Relaxed structures from a DFT study of the Ga vacancy at the Ga core of the Lomer edge dislocation in GaP (F-43m)

They can include metastable forms and reference structures, such as a clean host or a free molecule. Learned potentials proposed many of the starting structures, and made any amorphous part.

The defect in the dipole's cell (Ga279P280, charge +3), relaxed in r2SCAN:
559
Lattice="19.1433 -19.3605 -1.9294 19.1434 19.3605 1.9258 0 0 15.4207" pbc="T T T"
Ga 19.171 -17.304 -0.001
P 17.367 -15.872 -0.002
P 21.184 -15.915 -0.001
Ga 19.657 -11.77 -0.006
Ga 23.496 -11.803 -0.003
Ga 15.917 -11.686 0
Ga 12.147 -11.52 -0.001
P 21.592 -10.388 -0.005
P 25.489 -10.45 -0.002
P 10.204 -10.269 0.002
P 14.083 -10.278 0.003
P 17.814 -10.332 -0.009
Ga 8.305 -6.409 -0.014
Ga 12.133 -6.439 0.001
Ga 15.867 -6.299 -0.016
Ga 19.598 -6.227 -0.001
Ga 23.45 -6.207 -0.002
Ga 27.379 -6.12 -0.001
Ga 31.325 -6.122 -0.001
P 10.235 -5.163 -0.002
P 6.476 -5.014 -0.013
P 13.933 -5.005 -0.02
P 17.657 -4.842 0.001
P 21.464 -4.826 -0.002
P 25.351 -4.768 -0.002
P 33.351 -4.771 -0.002
P 29.351 -4.655 -0.001
Ga 8.961 -1.183 0.017
Ga 5.309 -0.785 0.007
Ga 15.104 -0.788 0.011
Ga 1.465 -0.715 0.002
Ga 18.95 -0.713 0.002
Ga 22.829 -0.67 -0.001
Ga 35.871 -0.673 -0.002
Ga 26.78 -0.578 -0.002
Ga 31.92 -0.579 -0.002
Ga 11.379 -1.106 0.052
P 18.789 -18.648 1.927
Ga 17.588 -14.516 1.927
Ga 21.397 -14.548 1.927
P 23.407 -13.199 1.927
P 19.54 -13.135 1.925
P 15.839 -13.005 1.927
Ga 10.206 -8.975 1.924
Ga 14.079 -8.982 1.925
Ga 17.824 -8.996 1.919
Ga 21.602 -9.001 1.925
Ga 25.485 -9.018 1.927
Ga 29.351 -9.022 1.927
P 8.283 -7.698 1.915
P 12.147 -7.719 1.924
P 15.94 -7.618 1.912
P 19.69 -7.593 1.925
P 23.528 -7.61 1.926
P 27.416 -7.558 1.927
Ga 10.213 -3.885 1.926
Ga 6.563 -3.716 1.922
Ga 13.855 -3.713 1.921
Ga 17.479 -3.486 1.928
Ga 21.291 -3.454 1.927
Ga 25.224 -3.372 1.926
Ga 33.479 -3.374 1.926
Ga 29.352 -3.223 1.926
P 8.454 -2.442 1.929
P 11.968 -2.435 1.891
P 4.913 -2.128 1.928
P 15.504 -2.127 1.93
P 19.287 -2.062 1.927
P 23.142 -2.031 1.926
P 35.559 -2.034 1.925
P 27.151 -1.928 1.926
P 31.551 -1.93 1.926
Ga 7.859 1.847 1.935
Ga 12.534 1.872 1.946
Ga 3.884 2.019 1.93
Ga 16.526 2.02 1.93
Ga 20.389 2.064 1.928
Ga 24.172 2.116 1.927
Ga 34.528 2.113 1.925
Ga 27.699 2.57 1.926
Ga 30.999 2.568 1.926
P 10.204 3.001 1.933
P 5.992 3.336 1.929
P 14.417 3.335 1.929
P 18.37 3.443 1.928
P 22.193 3.498 1.928
P 25.755 3.768 1.926
P 32.944 3.764 1.926
P 29.349 4.116 1.926
Ga 8.268 7.433 1.931
Ga 12.145 7.433 1.931
Ga 16.055 7.547 1.925
Ga 19.9 7.585 1.924
Ga 23.654 7.696 1.92
Ga 27.406 7.841 1.927
P 10.206 8.892 1.929
P 14.067 8.907 1.928
P 17.961 8.963 1.925
P 21.741 9.026 1.921
P 25.492 9.112 1.914
Ga 19.964 13.134 1.927
Ga 23.69 13.056 1.918
Ga 16.111 13.152 1.928
P 18.095 14.533 1.926
P 21.906 14.52 1.925
P 10.204 -10.265 3.849
P 14.082 -10.274 3.849
Ga 8.294 -6.419 3.85
Ga 12.128 -6.432 3.849
Ga 15.881 -6.316 3.846
P 10.216 -5.176 3.84
P 6.463 -5.025 3.848
P 13.956 -5.033 3.837
Ga 8.986 -1.179 3.841
Ga 11.403 -1.157 3.796
Ga 25.493 10.395 3.848
P 23.618 11.74 3.847
Ga 19.173 -17.306 3.855
P 17.368 -15.874 3.855
P 21.187 -15.918 3.854
Ga 19.655 -11.767 3.854
Ga 23.495 -11.802 3.855
Ga 15.917 -11.683 3.853
Ga 12.147 -11.517 3.854
P 25.489 -10.45 3.855
P 21.591 -10.387 3.855
P 17.812 -10.328 3.853
Ga 19.6 -6.226 3.852
Ga 23.452 -6.207 3.854
Ga 27.379 -6.12 3.854
Ga 31.324 -6.121 3.854
P 17.66 -4.844 3.852
P 21.467 -4.827 3.854
P 25.352 -4.768 3.854
P 33.35 -4.771 3.854
P 29.351 -4.654 3.854
Ga 5.312 -0.787 3.855
Ga 15.097 -0.784 3.851
Ga 1.465 -0.716 3.856
Ga 18.951 -0.713 3.854
Ga 22.831 -0.67 3.854
Ga 35.871 -0.673 3.853
Ga 26.781 -0.578 3.854
Ga 31.919 -0.579 3.853
P 7.421 0.518 3.855
P 12.988 0.521 3.851
P 3.517 0.67 3.855
P 16.894 0.67 3.855
P 20.768 0.717 3.855
P 24.653 0.785 3.855
P 34.046 0.782 3.853
P 28.228 1.291 3.854
P 30.469 1.29 3.854
Ga 10.205 4.481 3.856
Ga 6.155 4.723 3.857
Ga 14.25 4.723 3.861
Ga 18.158 4.806 3.86
Ga 21.976 4.859 3.857
Ga 25.653 5.085 3.855
Ga 33.043 5.083 3.854
Ga 29.348 5.36 3.854
P 8.245 5.981 3.857
P 12.163 5.981 3.858
P 16.145 6.153 3.86
P 20.013 6.222 3.858
P 23.727 6.378 3.855
P 27.413 6.564 3.854
P 31.283 6.564 3.853
Ga 14.074 10.341 3.857
Ga 17.954 10.352 3.856
Ga 21.734 10.364 3.85
P 16.03 11.747 3.856
P 12.143 11.801 3.856
P 19.867 11.764 3.854
Ga 18.27 15.905 3.855
Ga 22.084 15.873 3.855
P 20.273 17.296 3.854
P 11.983 -2.455 5.699
P 18.798 -18.651 5.783
Ga 17.587 -14.515 5.781
Ga 21.399 -14.55 5.781
P 23.409 -13.202 5.783
P 19.542 -13.138 5.78
P 15.838 -13.003 5.781
Ga 10.202 -8.986 5.779
Ga 14.084 -8.992 5.778
Ga 17.82 -8.992 5.785
Ga 21.597 -8.996 5.783
Ga 25.483 -9.016 5.783
Ga 29.35 -9.02 5.783
P 8.306 -7.673 5.799
P 12.145 -7.745 5.754
P 15.931 -7.614 5.785
P 19.682 -7.587 5.784
P 23.524 -7.608 5.783
P 27.414 -7.557 5.783
Ga 10.221 -3.903 5.766
Ga 6.572 -3.718 5.772
Ga 13.874 -3.733 5.767
Ga 17.476 -3.488 5.776
Ga 21.285 -3.452 5.78
Ga 25.221 -3.371 5.781
Ga 33.482 -3.373 5.781
Ga 29.351 -3.223 5.781
P 8.465 -2.448 5.763
P 4.924 -2.126 5.782
P 15.504 -2.129 5.774
P 19.281 -2.061 5.782
P 23.138 -2.031 5.782
P 35.563 -2.034 5.781
P 27.148 -1.928 5.782
P 31.552 -1.93 5.781
Ga 7.864 1.842 5.776
Ga 12.523 1.862 5.763
Ga 3.888 2.016 5.782
Ga 16.516 2.003 5.789
Ga 20.382 2.059 5.785
Ga 24.168 2.115 5.783
Ga 34.529 2.112 5.78
Ga 27.697 2.569 5.781
Ga 30.999 2.568 5.781
P 10.203 2.999 5.782
P 5.997 3.332 5.785
P 14.406 3.321 5.793
P 18.359 3.433 5.79
P 22.187 3.494 5.783
P 25.753 3.766 5.782
P 32.944 3.763 5.781
P 29.348 4.115 5.781
Ga 8.269 7.432 5.784
Ga 12.144 7.432 5.785
Ga 16.054 7.547 5.793
Ga 19.902 7.591 5.786
Ga 23.657 7.702 5.786
Ga 27.407 7.844 5.78
P 10.206 8.892 5.785
P 14.066 8.907 5.787
P 17.96 8.963 5.789
P 21.743 9.031 5.784
P 25.495 9.12 5.788
Ga 23.682 13.049 5.778
Ga 19.961 13.133 5.782
Ga 16.109 13.152 5.784
P 18.092 14.532 5.783
P 21.901 14.518 5.782
Ga 11.319 -0.98 7.351
Ga 19.177 -17.304 7.709
P 17.37 -15.873 7.709
P 21.192 -15.919 7.709
Ga 19.657 -11.771 7.709
Ga 23.495 -11.802 7.709
Ga 15.913 -11.684 7.709
Ga 12.149 -11.521 7.708
P 25.489 -10.451 7.71
P 21.591 -10.388 7.708
P 10.209 -10.266 7.709
P 14.08 -10.274 7.708
P 17.814 -10.334 7.709
Ga 12.135 -6.472 7.673
Ga 8.342 -6.372 7.737
Ga 15.859 -6.299 7.721
Ga 19.583 -6.22 7.713
Ga 23.441 -6.204 7.711
Ga 27.375 -6.119 7.71
Ga 31.326 -6.12 7.71
P 10.292 -5.125 7.722
P 6.503 -5.003 7.715
P 13.909 -5.022 7.7
P 17.631 -4.833 7.711
P 21.449 -4.822 7.711
P 25.343 -4.767 7.709
P 33.355 -4.77 7.709
P 29.349 -4.655 7.709
Ga 8.951 -1.201 7.681
Ga 5.328 -0.783 7.705
Ga 15.081 -0.823 7.709
Ga 1.478 -0.715 7.71
Ga 18.927 -0.715 7.71
Ga 22.816 -0.671 7.71
Ga 35.878 -0.673 7.708
Ga 26.774 -0.578 7.71
Ga 31.922 -0.58 7.709
P 7.429 0.523 7.716
P 12.998 0.502 7.729
P 16.865 0.649 7.722
P 3.529 0.669 7.712
P 20.75 0.711 7.713
P 24.644 0.782 7.711
P 34.05 0.78 7.708
P 28.226 1.289 7.709
P 30.468 1.288 7.708
Ga 10.206 4.483 7.703
Ga 6.158 4.721 7.711
Ga 14.23 4.695 7.732
Ga 18.15 4.805 7.714
Ga 21.971 4.855 7.71
Ga 25.655 5.087 7.709
Ga 33.043 5.082 7.707
Ga 29.349 5.359 7.707
P 8.246 5.98 7.712
P 12.16 5.979 7.715
P 16.129 6.136 7.724
P 20.008 6.219 7.712
P 23.723 6.37 7.709
P 27.416 6.566 7.708
P 31.284 6.564 7.706
Ga 14.074 10.343 7.713
Ga 17.961 10.361 7.714
Ga 21.743 10.37 7.714
Ga 25.508 10.414 7.722
P 16.033 11.749 7.713
P 23.628 11.749 7.716
P 12.142 11.803 7.712
P 19.875 11.771 7.714
Ga 18.276 15.907 7.71
Ga 22.093 15.875 7.707
P 20.28 17.296 7.71
P 18.81 -18.652 9.635
Ga 21.4 -14.55 9.636
Ga 17.588 -14.516 9.636
P 23.409 -13.201 9.636
P 19.542 -13.139 9.635
P 15.838 -13.005 9.636
Ga 10.22 -8.982 9.636
Ga 14.071 -8.989 9.636
Ga 17.82 -8.997 9.637
Ga 21.597 -8.999 9.636
Ga 25.483 -9.017 9.637
Ga 29.35 -9.02 9.638
P 8.302 -7.695 9.634
P 12.149 -7.717 9.633
P 15.93 -7.621 9.635
P 19.68 -7.59 9.635
P 23.522 -7.609 9.636
P 27.413 -7.557 9.637
Ga 10.715 -3.795 9.645
Ga 6.748 -3.694 9.631
Ga 13.418 -3.726 9.621
Ga 17.316 -3.494 9.634
Ga 21.221 -3.451 9.636
Ga 25.197 -3.372 9.637
Ga 33.492 -3.373 9.637
Ga 29.348 -3.226 9.637
P 8.777 -2.496 9.621
P 15.196 -2.197 9.632
P 5.054 -2.131 9.637
P 19.161 -2.075 9.636
P 23.092 -2.035 9.637
P 35.585 -2.036 9.636
P 27.133 -1.931 9.637
P 31.557 -1.931 9.636
Ga 7.881 1.856 9.633
Ga 3.896 2.019 9.637
Ga 16.5 2.006 9.64
Ga 20.374 2.061 9.637
Ga 24.164 2.116 9.637
Ga 34.531 2.112 9.635
Ga 27.697 2.569 9.636
Ga 30.998 2.567 9.635
P 10.189 3.005 9.639
P 6.004 3.331 9.642
P 18.348 3.432 9.64
P 22.181 3.492 9.637
P 25.752 3.765 9.636
P 32.944 3.763 9.635
P 29.348 4.115 9.635
Ga 8.269 7.432 9.639
Ga 12.141 7.434 9.64
Ga 16.056 7.553 9.64
Ga 19.9 7.589 9.638
Ga 23.654 7.694 9.637
Ga 27.412 7.843 9.637
P 10.205 8.893 9.64
P 14.065 8.908 9.64
P 17.962 8.966 9.64
P 21.743 9.027 9.638
P 25.493 9.107 9.637
Ga 19.978 13.141 9.641
Ga 23.71 13.065 9.645
Ga 16.116 13.155 9.64
P 18.106 14.536 9.639
P 21.926 14.527 9.641
Ga 12.447 1.81 9.653
P 14.363 3.275 9.668
Ga 8.338 -6.38 11.536
Ga 15.856 -6.293 11.547
P 10.292 -5.134 11.526
P 6.505 -5.002 11.547
P 13.894 -5.008 11.535
Ga 19.177 -17.305 11.563
P 17.371 -15.874 11.562
P 21.193 -15.921 11.561
Ga 19.657 -11.772 11.563
Ga 23.495 -11.802 11.564
Ga 15.913 -11.685 11.563
Ga 12.149 -11.523 11.565
P 25.489 -10.45 11.564
P 21.59 -10.388 11.562
P 10.21 -10.267 11.563
P 14.08 -10.275 11.563
P 17.813 -10.336 11.562
Ga 12.136 -6.482 11.6
Ga 19.581 -6.222 11.558
Ga 23.44 -6.204 11.562
Ga 27.374 -6.12 11.564
Ga 31.326 -6.121 11.564
P 17.629 -4.829 11.56
P 21.446 -4.821 11.562
P 25.342 -4.767 11.564
P 33.355 -4.77 11.564
P 29.349 -4.655 11.565
Ga 9.005 -1.254 11.577
P 11.501 -1.339 11.608
Ga 5.365 -0.787 11.568
Ga 15.063 -0.841 11.561
Ga 1.494 -0.715 11.566
Ga 18.913 -0.72 11.563
Ga 22.81 -0.671 11.564
Ga 35.884 -0.672 11.563
Ga 26.772 -0.578 11.563
Ga 31.923 -0.579 11.563
P 12.856 0.385 11.601
P 7.523 0.518 11.567
P 16.835 0.646 11.556
P 3.562 0.667 11.563
P 20.737 0.708 11.56
P 24.639 0.781 11.563
P 34.055 0.78 11.562
P 28.226 1.289 11.563
P 30.469 1.288 11.563
Ga 10.203 4.486 11.573
Ga 6.157 4.724 11.567
Ga 14.238 4.715 11.566
Ga 18.15 4.806 11.564
Ga 21.971 4.854 11.564
Ga 25.655 5.085 11.563
Ga 33.044 5.081 11.562
Ga 29.35 5.358 11.563
P 8.246 5.982 11.568
P 12.159 5.982 11.568
P 16.136 6.146 11.565
P 20.009 6.218 11.564
P 23.723 6.368 11.563
P 27.416 6.563 11.563
P 31.284 6.562 11.562
Ga 14.074 10.343 11.567
Ga 17.961 10.36 11.566
Ga 21.741 10.366 11.564
Ga 25.505 10.4 11.563
P 16.034 11.749 11.566
P 23.629 11.742 11.562
P 12.143 11.802 11.566
P 19.877 11.77 11.565
Ga 18.308 15.909 11.565
Ga 22.17 15.881 11.565
P 20.338 17.293 11.565
P 18.79 -18.647 13.491
Ga 21.4 -14.552 13.49
Ga 17.588 -14.516 13.491
P 23.409 -13.203 13.489
P 19.543 -13.14 13.489
P 15.838 -13.004 13.491
Ga 10.204 -8.991 13.495
Ga 14.082 -8.998 13.496
Ga 17.816 -8.99 13.484
Ga 21.596 -8.997 13.489
Ga 25.482 -9.017 13.491
Ga 29.35 -9.021 13.493
P 8.306 -7.678 13.468
P 12.146 -7.749 13.515
P 15.925 -7.61 13.478
P 19.68 -7.586 13.488
P 23.522 -7.608 13.49
P 27.414 -7.557 13.492
Ga 10.23 -3.92 13.483
Ga 6.575 -3.71 13.478
Ga 13.854 -3.713 13.461
Ga 17.475 -3.492 13.498
Ga 21.281 -3.452 13.493
Ga 25.219 -3.371 13.492
Ga 33.484 -3.373 13.492
Ga 29.351 -3.223 13.492
P 8.499 -2.445 13.505
P 11.939 -2.359 13.463
P 4.934 -2.118 13.492
P 15.497 -2.13 13.502
P 19.275 -2.059 13.492
P 23.134 -2.031 13.491
P 35.567 -2.033 13.49
P 27.147 -1.928 13.491
P 31.553 -1.93 13.491
Ga 12.466 1.85 13.537
Ga 7.883 1.851 13.511
Ga 3.897 2.016 13.494
Ga 16.504 2.001 13.489
Ga 20.376 2.057 13.489
Ga 24.166 2.114 13.491
Ga 34.531 2.112 13.49
Ga 27.698 2.569 13.491
Ga 30.999 2.567 13.491
P 10.193 3.012 13.507
P 6.006 3.329 13.49
P 14.382 3.296 13.472
P 18.35 3.43 13.486
P 22.182 3.49 13.489
P 25.752 3.765 13.49
P 32.944 3.763 13.49
P 29.349 4.115 13.491
Ga 8.269 7.433 13.497
Ga 12.142 7.435 13.496
Ga 16.057 7.553 13.491
Ga 19.901 7.588 13.491
Ga 23.654 7.693 13.489
Ga 27.412 7.842 13.489
P 10.205 8.893 13.495
P 14.066 8.908 13.493
P 17.963 8.966 13.492
P 21.743 9.026 13.49
P 25.493 9.106 13.487
Ga 19.978 13.14 13.49
Ga 23.709 13.063 13.481
Ga 16.117 13.154 13.493
P 18.107 14.536 13.492
P 21.927 14.527 13.488
P 7.416 0.525 15.425
P 12.993 0.531 15.433
P 3.517 0.673 15.421
P 16.892 0.672 15.422
P 20.767 0.718 15.42
P 24.652 0.785 15.419
P 34.047 0.782 15.418
P 28.228 1.291 15.419
P 30.469 1.29 15.419
Ga 10.205 4.489 15.44
Ga 6.158 4.721 15.421
Ga 14.239 4.708 15.414
Ga 18.152 4.803 15.415
Ga 21.972 4.852 15.417
Ga 25.656 5.085 15.417
Ga 33.044 5.081 15.418
Ga 29.349 5.358 15.419
P 8.245 5.983 15.424
P 12.163 5.982 15.422
P 16.137 6.143 15.412
P 20.009 6.216 15.416
P 23.723 6.367 15.416
P 27.416 6.565 15.418
P 31.284 6.562 15.419
Ga 14.075 10.343 15.421
Ga 17.961 10.359 15.419
Ga 21.743 10.368 15.415
Ga 25.51 10.41 15.405
P 16.034 11.749 15.42
P 23.63 11.747 15.409
P 12.143 11.802 15.421
P 19.876 11.769 15.417
Ga 18.28 15.907 15.42
Ga 22.098 15.876 15.42
P 20.288 17.298 15.418
